First-principles data

When the step in which adsorbed Sc(C$_2$H$_5$)Cl$_2$ and adsorbed H react to give adsorbed ScCl$_2$ and adsorbed C$_2$H$_6$ on Al/Sc-terminated Al$_3$Sc(111) is calculated with rev-vdW-DF2, the scandium-carbon distance in the activated complex (bond being broken) is 3.78 Å, the C-H separation at the saddle point for the nascent bond is 1.78 Å, the abs(ν$_{imag}$) at the TS, rigid slab is 730 cm^-1, the q$_{Bader}$(ads) at the TS is -0.96 e and the ZPE(TS) − ZPE(reactant state) is -0.06 eV.